DFT results

Formula, Symmetry, System, Theory, Remark, Result
Ni4Cu3Al7, Amm2, "Zn substituting for Ni (site 3 of 4), 25% Zn", r2SCAN+rVV10, -, electronic density of states near the Fermi level (within about 0.4 eV) 0.279 states/eV per atom
CoPt2O6 (11-20), "P-31m, no. 162", 10.2 Å thick layer, HSE, -, highest spin magnetic moment among all atomic sites 3.084 Bohr magnetons
AuCr4GaS8, F-43m, "Zn substituting for Au, 1 in 4", r²SCAN, not the ground state, electronic density of states near the Fermi level (within about 0.4 eV) 0.140 states/eV per atom; net spin magnetic moment per cell 47.15 Bohr magnetons; highest spin magnetic moment among all atomic sites 2.876 Bohr magnetons
ordered Sc1.5Al0.5N, "P63/mmc, no. 194", "substitutional S on the N site, substituted fraction x = 1/16", GGA-PBEsol, -, electronic density of states near the Fermi level (within about 0.4 eV) 0.381 states/eV per atom
KTlLiRhF6, "F-43m, no. 216", -, r²SCAN, -, V/N 13.4 Å3/atom
ordered Ge1.5Si1.5N4, "R3, no. 146", "substitutional Bi on the Ge site, substituted fraction x = 1/6", r²SCAN, -, net spin magnetic moment per cell 0.999 Bohr magnetons; highest spin magnetic moment among all atomic sites 0.229 Bohr magnetons
MgZnAl4O8, "Amm2, no. 38", -, PBEsol+D3(BJ), -, harmonic average of the effective mass of holes over crystal directions 1.957 m0
YSeO3F, "P21/c, no. 14", "substitutional S on the Se site, substituted fraction x = 1/4", r²SCAN, -, lattice parameter a 6.546 Å; lattice constant b 6.901 Å; unit-cell parameter c 7.202 Å; average distance from the impurity site to the 3 nearest atoms 1.555 Å; lattice volume change on a per-atom basis -0.659 %
Y2Rh5As2, "P4/mmm, no. 123", "substitutional Ag on the Rh site (14-fold site), substituted fraction x = 1/20", HSE, doubtful: it includes the strain energy of another functional's geometry, ΔE_sub 0.28 eV
PdAu4Ag4 (001), "I4/mmm, no. 139", 8.0 Å thick layer, r2SCAN+D3(BJ), -, electron work function 4.62 eV
NiFe, -, "(110) film, about 9 Å thick ({100} on the underlying cubic axes)", r²SCAN, -, total magnetic moment per atom 1.76 Bohr magnetons per atom
Ta5Nb4Pt, "P4/mmm, no. 123", -, GGA-PBEsol, -, computed E_gap 0.00 eV
BaRhIrSn2, I-4m2, "(100) surface, 6.7 Å film", r2SCAN+SOC, doubtful, electronic density of states near the Fermi level (within about 0.2 eV) 0.480 states/eV per atom
Ti4N3, R-3m, -, MEAM (force field), without LO-TO splitting, top zone-centre optical mode 710 cm⁻¹
wurtz-kesterite Li2CoSnS4, -, "neutral Sn-on-Li antisite defect (site 1 of 2), 32-site supercell", r2SCAN+rVV10, -, computed energy gap between occupied and unoccupied states 0.205 eV
Nb3Co, Pm-3n, -, WC, -, electronic density of states near the Fermi level (within about 0.4 eV) 1.043 states/eV per atom
Mn4AlSnC2, P-6m2, "(11-20) surface, 4.4 Å film", r²SCAN, not the ground state; doubtful, γ_surf 1.55 J m-2
MgY3Ir3Zn2 (010), "Amm2, no. 38", 18.3 Å thick layer, HSE, -, electronic density of states near the Fermi level (within about 0.2 eV) 0.349 states/eV per atom
Sn2GeSiO8, "Imm2, no. 44", "substitutional W on the Sn site (site 2 of 2), substituted fraction x = 1/8", HISS, -, computed energy gap between occupied and unoccupied states 2.139 eV; net spin magnetic moment per cell 2 Bohr magnetons; highest spin magnetic moment among all atomic sites 1.059 Bohr magnetons
Sr2LaFe3O9, P-3m1, "neutral Fe vacancy (site 1 of 2), 45-atom cell", GGA-PBEsol, -, electronic density of states near the Fermi level (within about 0.4 eV) 0.258 states/eV per atom; spin polarization near the Fermi level -49.56 %; net spin magnetic moment per cell 25.5 Bohr magnetons; highest spin magnetic moment among all atomic sites 2.950 Bohr magnetons
Sc2Co3Ga, "R-3m, no. 166", "substitutional Zr on the Sc site, substituted fraction x = 1/8", GGA-PBEsol, -, electronic density of states near the Fermi level (within about 0.4 eV) 1.223 states/eV per atom
CdSiN2 (110), "I-42d, no. 122", 6.7 Å thick layer, HISS+SOC, -, computed lowest direct band-gap energy E_dir 3.462 eV
Sc2VAlO6, "R3, no. 146", "substitutional Mn on the vanadium site, substituted fraction x = 1/4", r2SCAN+rVV10, -, net spin magnetic moment per cell 10 Bohr magnetons; highest spin magnetic moment among all atomic sites 4.002 Bohr magnetons
LaYO3, "P6/mmm, no. 191", -, HSE, -, lattice parameter a 6.112 Å; unit-cell parameter c 6.314 Å; theoretical density 4.484 g cm⁻³; mean nearest-neighbour distance 2.334 Å; shortest interatomic distance d_min 2.310 Å